Calculated properties

## NaBeAs (space group P63/mmc)
DFT-r2SCAN results
remark: without LO-TO splitting
highest Γ-point phonon frequency: 582 1/cm

## rock-salt MnSe
DFT-r2SCAN results
remark: without LO-TO splitting
highest Γ-point phonon frequency: 134 1/cm

## β1-K2UF6
r2SCAN+U results
remark: without LO-TO splitting
highest Γ-point phonon frequency: 456 1/cm

## SrV2SiO8 (space group P-3)
DFT-r2SCAN results
remark: has imaginary modes; without LO-TO splitting
highest Γ-point phonon frequency: 1020 1/cm

## Fe3SnGe (space group R-3m)
DFT-r2SCAN results
remark: without LO-TO splitting
highest Γ-point phonon frequency: 280 1/cm

## AgSnO(AsO4) (space group No. 15)
DFT-r2SCAN results
remark: without LO-TO splitting
highest Γ-point phonon frequency: 876 1/cm

## K2C3O3N3H (space group No. 63)
DFT-r2SCAN results
remark: without LO-TO splitting
highest Γ-point phonon frequency: 3356 1/cm

## ZnTaO3F (space group No. 2)
DFT-r2SCAN results
remark: without LO-TO splitting
highest Γ-point phonon frequency: 949 1/cm

## LiH2PO2 (space group No. 12)
r2SCAN+rVV10 results
remark: has imaginary modes; without LO-TO splitting
highest Γ-point phonon frequency: 2407 1/cm

## Ba3SrBiO6 (space group R-3)
DFT-r2SCAN results
remark: without LO-TO splitting
highest Γ-point phonon frequency: 519 1/cm

## Ag2Sc2TiS6 (space group No. 162)
DFT-r2SCAN results
remark: without LO-TO splitting
highest Γ-point phonon frequency: 341 1/cm

## CHKN2 (space group No. 19)
r2SCAN+rVV10 results
remark: without LO-TO splitting
highest Γ-point phonon frequency: 3309 1/cm